Computed values

amorphous HfO2 with 6.7 OH per nm², reaction C8H11O2Si* + H2O → C8H12O3Si + H* at a full inhibitor layer of trimethoxy(phenyl)silane (bound by SiPh(OMe)3 + H* → SiC8H11O2* + CH4O; 2.5 per nm²), 1.19 nm² cell by ωB97M-V//r2SCAN+rVV10 (remark: r2SCAN+rVV10 missed its lab check on layers' densities and losses; one patch of a glass that a learned potential made) → reaction energy (from the separated reactants to the adsorbed products) 0.37 eV, reaction energy (from the separated reactants to the separated products) 1.54 eV, desorption energy of the gaseous product 1.17 eV